Calculations on TiTaV2Ge2 (space group P4mm) with SevenNet-0 (machine-learned potential) yield a volume of 15.3 Å³ per atom.

Calculations on Na2HgSiS4 (space group I-42m) with HSE06 yield a volume of 24.4 Å³ per atom.

With HSE12s, we obtain for Pt6CdAg3 (space group Pm) a volume of 16.0 Å³ per atom.

Calculations on GaAsSiS (space group P3m1) with r2SCAN+rVV10 yield a volume of 22.5 Å³ per atom.